Task: estimate the r2SCAN result for Ta3VN4O4 (space group Cm) (on the lattice of Ta3NbN4O4) (remark: doubtful).
Answer: hole effective mass mh* harmonically averaged over directions 1.641 mₑ

Task: estimate the PBE result for the indium gallium oxide InGaO3 (space group R-3, No. 148) (-2.4% axial strain in the [1-100] direction) (remark: doubtful).
Answer: hole effective mass mh* harmonically averaged over directions 1.452 mₑ and uniaxial stress σ (positive in tension) -5.144 GPa

Task: estimate the LDA result for PbAs2S4 (space group Pnma) (at 8 GPa).
Answer: hole effective mass mh* harmonically averaged over directions 0.527 mₑ

Q: What does PBEsol give for AgMg2GaSe4 (space group Pmn21) (+2.4% biaxial strain in the (010) plane)?
A: The hole effective mass mh* harmonically averaged over directions is 0.405 mₑ, the E_strain is 6.441 meV per atom and the average in-plane stress (tensile positive) is 1.740 GPa.

Q: What does r2SCAN+rVV10 give for WMo3O8 (space group Pmm2)?
A: The hole effective mass mh* harmonically averaged over directions is 0.492 mₑ.

Q: What does PBE give for ordered Sc0.5Al0.5BN2 (space group P-42m, No. 111)?
A: The hole effective mass mh* harmonically averaged over directions is 1.559 mₑ, the polycrystalline shear modulus in the Voigt-Reuss-Hill approximation is 74.67 GPa, the Young's modulus (Voigt–Reuss–Hill average) is 201.6 GPa, the stiffness matrix element C11 is 297.1 GPa and the stiffness matrix element C12 is 188.7 GPa.

Q: What does r2SCAN+rVV10 give for the magnesium gallium aluminum oxide Mg3GaAlO6 (space group R3m, No. 160) (+1% axial strain in the [0001] direction) (remark: doubtful)?
A: The hole effective mass mh* harmonically averaged over directions is 2.902 mₑ.

Q: What does optB88-vdW give for ordered Sc0.5In0.5N (space group R-3m, No. 166)?
A: The hole effective mass mh* harmonically averaged over directions is 0.429 mₑ.

Q: What does PBEsol give for LiAgCl2 (space group P4/mmm)?
A: The hole effective mass mh* harmonically averaged over directions is 0.581 mₑ, the polycrystalline shear modulus in the Voigt-Reuss-Hill approximation is 13.14 GPa, the Young's modulus (Voigt–Reuss–Hill average) is 36.04 GPa, the stiffness matrix element C11 is 63.70 GPa and the stiffness matrix element C12 is 41.46 GPa.

Q: What does r2SCAN give for the indium gallium aluminum phosphide In2GaAl3P6 (space group P-4m2, No. 115) (under biaxial strain of -2% in the (110) plane)?
A: The hole effective mass mh* harmonically averaged over directions is 0.287 mₑ, the E_strain is 7.096 meV per atom and the average in-plane stress (tensile positive) is -2.627 GPa.

Q: What does LDA give for perovskite magnesium metagermanate (under biaxial strain of +1% in the (001) plane) (remark: doubtful)?
A: The hole effective mass mh* harmonically averaged over directions is 1.639 mₑ.

Task: estimate the PBE result for beta-lithium metatitanate (space group C2/c, No. 15) (under biaxial strain of +1% in the (100) plane).
Answer: hole effective mass mh* harmonically averaged over directions 1.219 mₑ, E_strain 0.875 meV per atom and average in-plane stress (tensile positive) 1.777 GPa